Calculated properties

Crystal & Space group & Theory & Result \\
\hline
monoclinic ZnInGaSnN$_4$ & Pm, no. 6 & PET-OMat-S (machine-learned potential) & atomic volume 13.9 Å³/atom \\
hexagonal RbTlSc$_2$Se$_4$ & P$\bar{6}$m2, no. 187 & DFT-PBEsol & average electron effective mass 0.75 mₑ \\
BiPTe & Pnma & PET-MAD-S 1.6 (machine-learned potential) & atomic volume 29.6 Å³/atom \\
Na2CdSnSe4 & I-4 & DFT-HSE06 & computed bandgap 2.31 eV \\